Calculated properties

formula, space group, case, theory, remark, result
Si(100)-2×1 with the dangling bond of every dimer atom saturated by one F, -, "etch step F(g) → F (on the site's own Si), with the surface's Si-Si parted (the first reaction of F• near the Si-Si dimer bond of (*Si)2(*SiF)SiF; biaxially strained by -2%), simulation cell of 1.14 nm²", rev-vdW-DF2//r²SCAN+rVV10, not checked against measurements, energy change on forming the product from the separated reactants -3.86 eV
3C-silicon carbide, "F4̄3m, cubic", "Mg on the Si site (Mg_Si), 3C polytype, charge -1, spin 1/2, about C3v symmetry, nucleus: Si with 4 C at 1.88 to 1.89 Å, 4.59 Å from the atom with the most spin, mean of 3 alike", DD-PBE0 on HSE06 geometries, the isotropic part lacks core polarization, isotropic HFCC of ²⁹Si -2.11 MHz; axial component b of the ²⁹Si hyperfine tensor (A∥ = a + 2b) -1.30 MHz
LaF₃(0001) surface, -, "ligand transfer F* + B(NMe2)3 → NMe2* + BF(NMe2)2, which hands NMe2 to a top La atom (originally bonded to 9 F), surface area of 1.33 nm² per cell", r²SCAN+rVV10, other bonds change too, length of the newly formed N-La bond in the product 2.51 Å
amorphous In-Ga oxide (In:Ga = 1:2), -, "O atom (bonded to 1 In and 2 Ga at 1.85 to 2.10 Å) (the higher in coupling of 2 such), defect-free, quenched sample 7", HSE06 on r²SCAN geometries, such values missed their lab check; a learned potential made the glass, ¹⁷O quadrupole coupling C_Q (eQV_zz/h) 5.42 MHz
HZO, "Pc, monoclinic", "complex of Al on the Zr site and Y on the Hf site (Al_Zr–Y_Hf), polar orthorhombic phase, Hf and Zr in alternate (001) planes, charge 0, atom: Y with 8 O at 2.18 to 3.01 Å, part of the defect", r2SCAN meta-GGA, -, ground-state Bader charge of Y 2.25 e
a-In–Ga–Zn–O with cation ratio In:Ga:Zn = 1:2:1, -, "Ga atom (neighbours O at 1.82, 1.87 and 1.89 Å; H at 1.58 Å; nearest metal Zn at 2.86 Å; 1.58 Å from the defect) at an O vacancy with one H 2.0 Å away (charge 0; as H on metal; the missing O was bonded to 2 Ga and 1 Zn; the metals nearest to the vacant site are Ga at 1.6 Å, Zn at 2.1 Å, Ga at 2.3 Å, Ga at 3.1 Å and Zn at 3.1 Å)", r2SCAN meta-GGA, a learned potential made the glass; this form is never the stable one in HSE06, atomic s spin population ρs in the PAW sphere 0.003 electrons; p-orbital spin population in the atom's PAW sphere 0.009 electrons; d-orbital spin population in the atom's PAW sphere 0.001 electrons
a-InZnO (In:Zn = 1:2), -, "O atom (neighbours Zn at 1.98 Å (which has 4 O), Zn at 2.00 Å (5 O), In at 2.21 Å (6 O), In at 2.36 Å (6 O)), defect-free quenched configuration #7", r2SCAN meta-GGA, not checked against measurements; a learned potential made the glass, O 1s XPS binding energy shift (initial-state approximation) referenced to the mean of all O sites in the defect-free film 0.03 eV
F⁻-assisted H₂O₂ oxidation of the Si–H bond in Si(SiH₃)(OH)₂-H in water (Si cluster model), -, "microsolvated by 3 additional waters, 1 M etchant with its components preassociated, oxidation via a stepwise route", ωB97M-V/SMD//B3LYP-D4, "this method missed its lab check; probably too high, as this functional overestimates saddles with a long O-O bond", largest free energy barrier at 25 °C measured from the reactants or any preceding minimum 102.5 kJ/mol; lg(k/s⁻¹) per bond from Eyring theory at 25 °C and c(preassociated etchant) = 1 mol/L -5.2
diamond-cubic Ge, Fd-3m, "N on Ge's site next to interstitial O, at the measured lattice, charge 0, spin 1/2, about C1 symmetry, nucleus: O with 2 Ge at 1.77 to 1.80 Å, part of the defect, 3.48 Å from the atom with the most spin", r²SCAN on HSE06 geometries, -, ¹⁷O CQ -6.53 MHz; ∫(ρ↑ − ρ↓) dV over the atom's Voronoi cell 0.008 electrons
monoclinic zirconia, -, "vanadium on the Zr site, charge -2, spin 3/2, about C1 symmetry, nucleus: V with 6 O at 2.05 to 2.30 Å, part of the defect and with the most spin", r²SCAN on HSE06 geometries, "transition-metal guests' couplings missed their lab check; the orbital term is left out, and may be large", A_iso(⁵¹V) -116 MHz; ⁵¹V anisotropic hyperfine coupling constant b (A∥ = A_iso + 2b) 4.17 MHz
thermal atomic layer deposition of WSi₂ from W(C₆H₆)₂ followed by SiH₃Cl on the Si-terminated (112) surface of tetragonal WSi₂, -, "doses: 10 Pa for 2 s then 100 Pa for 10 s, with 5 s purges", a mean-field microkinetic model on RPBE//rev-vdW-DF2 (worse than guessing on published processes), "this model missed its lab check; the model has no sink for the precursor's carbon, so any that stays limits growth; some by-products' volatility is assumed; saturation is unsure, as dense layers rebuild the surface; no growth of WSi2; that may be false, as this functional puts deposition too far uphill", "net GPC (Si, 300 °C) 0.00 atoms/nm²"
non-crystalline Ga₂O₃, -, "O atom (bonded to 3 Ga; 3.15 Å from the defect) at an O vacancy holding one H (charge +1; as H on metal; the missing O was bonded to 3 Ga; nearest metals Ga at 1.9 Å, Ga at 2.2 Å, Ga at 2.6 Å, Ga at 2.7 Å and Ga at 2.9 Å)", r2SCAN meta-GGA, such values missed their lab check; a learned potential made the glass, ¹⁷O quadrupole coupling C_Q (eQV_zz/h) 5.16 MHz; quadrupolar asymmetry 0.57
N replacing O near the interface of an amorphous Al₂O₃ layer on amorphous In₃GaZn₂O₈, -, "d = 5.3 Å from interface 1 into a-Al₂O₃, local coordination 4 × Al", TASK, one site in one model; shallow levels aren't counted, equilibrium trap charge state with EF at Ev of a-In₃GaZn₂O₈ 1 e; most stable charge state when EF lies at the CBM of a-In₃GaZn₂O₈ -1 e
reaction Rh(CH2CHCHCH2)(Cp)* → Rh(CH2CHCHCH)(Cp)* + H* on Rh(111) precovered with 10.2 O per nm², -, in-plane cell area 1.57 nm², harmonic transition-state theory on r²SCAN+rVV10//rev-vdW-DF2, "the same calculation in rev-vdW-DF2 missed its lab check on clean surfaces' barriers; an adsorbate's ring lies on the surface, and has nearly left its metal; the slab's lower magnetic state isn't used; may be too fast, as any rise to the separated fragments isn't counted", log₁₀ of the forward rate constant kf (s⁻¹) at 200 °C -4.8; log₁₀ of the forward rate constant kf (s⁻¹) at 300 °C -1.4; log₁₀ of the forward rate constant kf (s⁻¹) at 400 °C 1.0
aluminum nitride, -, "complex of Li on the Al site and a N monovacancy (Li_Al–V_N), charge state +1", r2SCAN meta-GGA, "such values missed their lab check, which had only other elements", "aluminum 2p initial-state core-level shift (CLS) in binding energy with respect to the pristine crystal, for the one atom with the lower value among 2 inequivalent types 2.9 Å from the center of the defect 0.19 eV; average initial-state Al 2p core-level shift (CLS, binding-energy scale) from pristine bulk for 2 atoms in the shell 2.9 Å from the defect center, higher in value of the shell's 2 environments 1.39 eV; Al 2p EB(defective) − EB(pristine) in the initial-state picture for an atom 3.1 Å from the defect centre 1.04 eV; mean initial-state Al 2p binding energy shift of 2 atoms at 3.2 Å from the defect centre, relative to the pristine crystal -0.08 eV; mean initial-state Al 2p binding energy shift of 2 atoms at 3.5 Å from the defect centre, relative to the pristine crystal -0.10 eV; mean initial-state Al 2p binding energy shift of 2 atoms at 3.8 Å from the defect centre, relative to the pristine crystal -0.16 eV"
alpha-Al2O3, R-3c, "Bi on Al's site, charge +1, spin 1/2, about C3 symmetry, nucleus: Al with 6 O at 1.82 to 2.00 Å, 3.43 Å from the atom with the most spin, mean of 3 alike", PBEsol on HSE06 geometries, -, aluminum-27 nuclear quadrupole coupling eQV_zz/h -4.53 MHz; ∫(ρ↑ − ρ↓) dV over the atom's Voronoi cell 0.000 electrons